When CH4 adsorbed on Si-terminated CoSi2(111) precovered with 5.4 CH3 per nm² (1.12 nm² cell) is calculated with r²SCAN+rVV10//rev-vdW-DF2 (remark: the same calculation in rev-vdW-DF2 missed its lab check on clean surfaces; the surface itself rearranges), the adsorption energy ΔE_ads (exothermic negative) is -0.16 eV and the adsorption energy relative to that on the clean surface (positive = destabilized) is -0.04 eV.

When Sc dissolved interstitially in low-k organosilicate glass (SiCOH) with two CH3 groups for every three Si (charge +1, mean over cells) is calculated with PBEsol on r²SCAN geometries (remark: not checked against measurements; the glass is a bond-switching model; an electronic state is unsure; a saddle is unconfirmed; a lower path may be missing), the migration barrier over 10 Å from the lowest-energy site is 3.95 eV.

When diffusion of the pair of substitutional Si and a vacancy on Ti sites along the Σ5 (001) twist grain boundary in rock-salt TiN is calculated with PBEsol (remark: not checked against measurements), the E_seg relative to the same defect in bulk TiN (negative = bound) is -2.08 eV.

When an O atom (bonded to 4 In at 2.09 to 2.35 Å) in amorphous In-Ga-Zn oxide (In:Ga:Zn = 5:1:6) (defect-free, quenched sample 6) is calculated with r²SCAN with semicore states (remark: such values missed their lab check; a learned potential made the glass), the ¹⁷O quadrupolar coupling constant C_Q is 3.13 MHz.

When bismuth diffusion via vacancies in tetragonal Cu-Al compound CuAl2 [I4/mcm, no. 140] (on Al's site, paired with a vacancy of Al, rich limits set by the pure elements or spontaneous vacancies, ignoring other compounds) is calculated with r²SCAN (remark: this method missed its lab check; an upper bound; diffusion in real samples may be far faster), the Ea for diffusion, equilibrium cv, Cu-rich is 1.51 eV and the Ea for diffusion, equilibrium cv, Al-rich is 1.75 eV.

We ran PW6B95-D3(BJ)//ωB97X-D3(BJ) on the gas-phase abstraction pathway from ReCl5 + CH3 to ReCl4 + CH3Cl (remark: the same calculation in ωB97M-V missed its lab check on transition metals' reaction enthalpies; strong spin-orbit coupling is left out) and found that its ΔrH(298 K) is -88.6 kJ/mol.

We ran r²SCAN+rVV10 on a C atom (in C9H24HfN3; bonded to 3 H and C; one of 3 alike) of the adsorbed product of the step O-H* + Hf(NEtMe)4 → O-Hf(NEtMe)3* + HNEtMe on wurtzite ZnO(10-10) hydroxylated to 3.0 terminal and 3.0 bridging OH plus 3.0 adsorbed H2O per nm² (coverage 0.75 per nm²) (remark: the product may have lower forms) and found that its d(C–H) is 1.09 angstrom, its d(C–C) is 1.53 angstrom and its height relative to the topmost heavy atom of the surface before adsorption is 2.1 angstrom.

When niobium-site platinum (PtNb) in hexagonal niobium nitride (NbN) [P-6m2, no. 187] is calculated with optB86b-vdW on r²SCAN geometries (remark: not checked against measurements), the defect formation energy of dissolved Pt, chemical potentials fixed by bulk Pt and bulk Nb is 4.56 eV.